Computed values

compound	symmetry	system	theory	remark	surface energy [J/m2]
Pt<sub>2</sub>NiGe<sub>4</sub>	R-3m	(11-20) slab, 3.9 Å thick film	DFT-HSE06	doubtful: it includes the strain energy of another functional's geometry	1.04
Sc2SbTe	P4/mmm	(110) surface, 11.6 Å film	BEEF-vdW	doubtful: it includes the strain energy of another functional's geometry	0.42
ZrNiSi	I4/mmm	(100) slab, 11.1 Å thick film	BEEF-vdW	doubtful: it includes the strain energy of another functional's geometry	2.39
SnZrS<sub>3</sub>	Pnma	(010) slab, 7.4 Å thick film	DFT-r2SCAN	-	0.52